Calculated properties

Calculations on TlSeO2F (space group P2_1/m) (lattice fixed to that of KSeO2F) with SOGGA11 yield a harmonic mean of the directional hole effective masses of 1.654 mₑ.
With r2SCAN meta-GGA, we obtain for RbKH2S2O6 (space group P1) (remark: doubtful) a harmonic mean of the directional hole effective masses of 4.438 mₑ.
Calculations on KAsF4 (space group Pmn21) with r2SCAN meta-GGA (remark: doubtful) yield a harmonic mean of the directional hole effective masses of 5.876 mₑ.
With r2SCAN meta-GGA, we obtain for Y3ScO6 (space group R-3) (ε_biax = +1.5% in the (10-10) plane) (remark: doubtful) a harmonic mean of the directional hole effective masses of 1.635 mₑ.
Calculations on SnSi2O6 (space group C222) (-2.4% biaxial strain in the (001) plane) with DFT (PBEsol) yield a harmonic mean of the directional hole effective masses of 1.825 mₑ, a strain energy of 5.488 meV/atom and an avg. in-plane stress (+ = tension) of -2.140 GPa.
With DFT (PBEsol), we obtain for MgSc2Se4 (space group I-4) a harmonic mean of the directional hole effective masses of 2.839 mₑ, an isotropic shear modulus μ (Hill approximation) of 7.76 GPa, an E_VRH of 20.86 GPa, an elastic stiffness c11 of 26.99 GPa and an elastic stiffness c12 of 19.55 GPa.
Calculations on Ba4Zr3O10 (space group I4/mmm) (at 8 GPa) with r2SCAN meta-GGA (remark: doubtful) yield a harmonic mean of the directional hole effective masses of 1.574 mₑ.
With r²SCAN+D3(BJ), we obtain for In5BiSe9 (space group Cm) (remark: doubtful) a harmonic mean of the directional hole effective masses of 1.009 mₑ.
With r2SCAN meta-GGA, we obtain for Y4S3O4 (space group Amm2) (at 3 GPa) a harmonic mean of the directional hole effective masses of 0.905 mₑ.
With GAM, we obtain for Mg3Cd3S4Se2 (space group P3m1) (ε_biax = -1.5% in the (0001) plane) a harmonic mean of the directional hole effective masses of 0.523 mₑ, a strain energy of 3.839 meV/atom and an avg. in-plane stress (+ = tension) of -1.379 GPa.
With r2SCAN meta-GGA, we obtain for TlAlF6 (space group R-3) (remark: doubtful: two programs disagree under PBEsol) a harmonic mean of the directional hole effective masses of 2.716 mₑ and a polycrystalline Poisson's ratio ν (Hill average) of 0.173.
Calculations on BeO (space group P42/mnm) with r2SCAN meta-GGA yield a harmonic mean of the directional hole effective masses of 1.238 mₑ.
Calculations on Ca2MgS3 (space group P-3m1) with BLYP yield a harmonic mean of the directional hole effective masses of 0.573 mₑ, an isotropic shear modulus μ (Hill approximation) of 35.76 GPa, an E_VRH of 88.89 GPa, an elastic stiffness c11 of 103.3 GPa and an elastic stiffness c12 of 36.64 GPa.
With r²SCAN+D3(BJ), we obtain for NbSeSH (space group R3m) (-4.5% uniaxial strain along [11-20], other dimensions held) a harmonic mean of the directional hole effective masses of 0.723 mₑ, a strain energy of 25.22 meV/atom and a σ_uniaxial (tensile > 0) of -12.05 GPa.
With r2SCAN meta-GGA, we obtain for BaMnSb2O8 (space group C2/m) (remark: doubtful) a harmonic mean of the directional hole effective masses of 2.323 mₑ.
Calculations on C4H12F4O2Te2Pb2 (space group P-1) (at 4.5 GPa) with r²SCAN+rVV10 yield a harmonic mean of the directional hole effective masses of 1.667 mₑ.
Calculations on bismuthinite (Bi2S3) (space group Pnma) (-3% uniaxial strain along [001]) with rev-vdW-DF2 yield a harmonic mean of the directional hole effective masses of 0.772 mₑ, a strain energy of 4.137 meV/atom and a σ_uniaxial (tensile > 0) of -1.740 GPa.
Calculations on Sn3ZnO4 (space group Amm2) with vdW-DF3-opt2 yield a harmonic mean of the directional hole effective masses of 0.810 mₑ.
Calculations on Ba3SrGe2O6 (space group P-3m1) (+2% biaxial strain in the (10-10) plane, other dimensions held) with rSCAN yield a harmonic mean of the directional hole effective masses of 0.999 mₑ.
With r2SCAN meta-GGA, we obtain for YHfNO2 (space group I2_12_12_1) (at 20 GPa) a harmonic mean of the directional hole effective masses of 1.031 mₑ.
With HSE06 hybrid DFT, we obtain for Na4K2I5Cl (space group C2/m) (shear strain of +3.6% between the [010] and [001] directions) a harmonic mean of the directional hole effective masses of 0.995 mₑ, a strain energy of 0.968 meV/atom and a shearing stress of 0.245 GPa.
With r2SCAN meta-GGA, we obtain for KGaTe2 (space group Cccm) (remark: doubtful) a harmonic mean of the directional hole effective masses of 0.923 mₑ.
Calculations on BeHgSiSe4 (space group I-4) with r2SCAN meta-GGA (remark: doubtful) yield a harmonic mean of the directional hole effective masses of 0.917 mₑ.
Calculations on Ca5MgTe5S (space group Cm) ((100) biaxial strain, ε∥ = +1.5%, ε⊥ = 0) with r2SCAN meta-GGA yield a harmonic mean of the directional hole effective masses of 0.438 mₑ, a strain energy of 3.820 meV/atom and an avg. in-plane stress (+ = tension) of 1.378 GPa.
With DFT-LDA, we obtain for wurtzite ZnSe (+3% axial strain in the [11-20] direction) a harmonic mean of the directional hole effective masses of 0.246 mₑ, a strain energy of 4.915 meV/atom and a σ_uniaxial (tensile > 0) of 2.379 GPa. Experiment gives unstrained ZnSe (zincblende, F-43m) a hole mass of 0.6 m_e (300 K).
With r²SCAN+D3(BJ), we obtain for In3Ga5Se5S3 (space group P3m1) ((0001) biaxial strain, ε∥ = +1.5%, ε⊥ = 0) a harmonic mean of the directional hole effective masses of 0.367 mₑ, a strain energy of 3.888 meV/atom and an avg. in-plane stress (+ = tension) of 1.712 GPa.
Calculations on InBiSb2S3Te3 (space group Cm) (ordered Cm structure with 100% unlike-atom pairs) with vdW-DF3-opt1 yield a harmonic mean of the directional hole effective masses of 0.305 mₑ.
With r2SCAN meta-GGA, we obtain for ZnPb3S4 (space group R-3m) a harmonic mean of the directional hole effective masses of 0.206 mₑ.
Calculations on CaF2 (space group Fm-3m) with GLLB-SC yield a harmonic mean of the directional hole effective masses of 0.674 mₑ.
Calculations on W2MoSe6 (space group P-6m2) (at 2 GPa) with mTASK yield a harmonic mean of the directional hole effective masses of 0.802 mₑ.
Calculations on Cd5ZnS5Se (space group Cm) with DFT-LDA yield a harmonic mean of the directional hole effective masses of 0.280 mₑ.
With r²SCAN+D3(BJ)-ATM, we obtain for K3AsS4 (space group I-43m) (lattice fixed to that of Rb3AsS4) a harmonic mean of the directional hole effective masses of 1.699 mₑ.